Computed values

According to HSEsol, NbGa in Cmcm (-1.5% biaxial strain in the (010) plane) has a lowest optical-branch frequency at the BZ center (negative for an imaginary mode) of 91.29 cm-1.
According to PET-OMAD-S (machine-learned potential), Mg2Zn3Al in R-3m has a shear modulus (VRH average) of 25.51 GPa, a Young's modulus (Voigt–Reuss–Hill average) of 67.90 GPa, a C11 of 104.4 GPa, a C12 of 50.77 GPa, a C13 of 44.64 GPa and a C33 of 114.2 GPa.
At the DFT (r2SCAN) level, InB3AsPSb2 in P1 shows a calculated VBM–CBM gap of 0.21 eV.
At the hybrid DFT (HSE06) level, TiCu2Al in Fm-3m shows a lowest optical-branch frequency at the BZ center (negative for an imaginary mode) of 146.4 cm-1.
According to DFT (r2SCAN), In4GaAs2Bi3 in R3m has an atomic volume of 33.1 A^3/atom.
At the HISS level, Pd2Si in Fm-3m shows a density of states within about 0.2 eV of the Fermi energy of 0.366 states/eV per atom and a Fermi velocity averaged over the Fermi surface of 8.450 10⁵ m/s.
According to r2SCAN+D3(BJ), Zr2SiAsTe2 in P-4m2 (biaxial ε_∥ = +1.5%, (001) plane) has an atomic volume of 23.4 A^3/atom.
According to hybrid DFT (HSE06), Ga5PAs3Sb in Imm2 has an E_form of -0.40 eV/atom.